Calculated properties

Within rev-vdW-DF2//r²SCAN+rVV10, an inhibitor layer of 1-octanethiol (bound by OctSH + OH* → C8H17S* + H2O) on a-HfO2 with an OH site density of 6.7 sites/nm² (1.19 nm² cell) (remark: r2SCAN+rVV10 missed its lab check on layers' densities and losses; one patch of a glass that a learned potential made) is found to have an incremental reaction energy per molecule from 0 to 0.8 molecules per nm² of -0.44 eV.
Within r²SCAN+rVV10, an inhibitor layer of trimethoxy(propyl)silane (bound by Si(nPr)(OMe)3 → SiC6H15O3* + ½ H2) on distorted cubic TaN(100), bare (1.54 nm² cell) (remark: this method missed its lab check on layers' densities and losses; its electronic state is in doubt) is found to have an incremental reaction energy per molecule from 0 to 0.6 molecules per nm² of -3.09 eV.